DFT results

dissociation of adsorbed O3 into adsorbed O2 and O on CH2CHCHCH2-precovered Ru(0001) (2.0 CH2CHCHCH2 per nm²), A = 1.02 nm² | rev-vdW-DF2 (remark: this method missed its lab check on clean surfaces' barriers; an adsorbed state may be short-lived; no saddle, as the path falls straight to the products; a reactant or product has no intact minimum; further bonds break past the saddle) | maximum of the proposed path's energy profile (separately adsorbed products set to zero) 2.91 eV